First-principles data

When monoclinic TaVSe5 in No. 6 is calculated with PBE+D3(BJ), the minimum distance from V to its nearest neighbors is 2.207 Å and the maximum distance from V to its first-shell neighbors is 2.344 Å. When SnWO5 in I4mm (at 12 GPa) is calculated with PBE, the volume per atom is 17.0 Å^3/atom. We ran mBJ on orthorhombic CaZn3O4 in No. 38 (biaxially strained by -1% in the (010) plane) and found that its hole eff. mass (directional harmonic avg.) is 1.221 m_0. We ran PBE on cubic PtCu in No. 221 (P = 12 GPa) and found that its electronic density of states near the Fermi level (within about 0.2 eV) is 1.028 states/eV per atom and its average electron speed at the Fermi level is 3.157 10⁵ m/s.